Simulation summary

With r²SCAN, we obtain for TiNi₂₇Si₂₆ [#221] a heat of formation of -0.27 eV per atom. With r²SCAN, we obtain for La2WN3 [C2/m] a heat of formation of -1.30 eV per atom. Calculations on AgGa15Se40 [P1] with r2SCAN+rVV10 yield a heat of formation of -0.43 eV per atom. With r²SCAN, we obtain for ScNiSn [#62] a heat of formation of -0.65 eV per atom. Calculations on Bi₇V₈ReO₃₂ [#1] with r²SCAN yield a heat of formation of -2.06 eV per atom. With r2SCAN+rVV10, we obtain for EuTiO3 [Pm-3m] a heat of formation of -3.53 eV per atom. With r2SCAN+U, we obtain for Ca3Mg2Fe(CO3)6 [P-1] a heat of formation of -2.30 eV per atom. Calculations on K₂HgGeS₄ [#121] with r2SCAN+rVV10 yield a heat of formation of -0.89 eV per atom. Calculations on AgCuCdGeSe4 [I-4] with r2SCAN+rVV10 yield a heat of formation of -0.37 eV per atom. Calculations on ordered Ta₀.₇₅Nb₀.₂₅VO₅ [#6] with r²SCAN yield a heat of formation of -2.81 eV per atom. With r2SCAN+rVV10, we obtain for RbH2I3O9 [P1] a heat of formation of -0.72 eV per atom. With HSE06, we obtain for InNb3O9 [P21] a heat of formation of -2.49 eV per atom.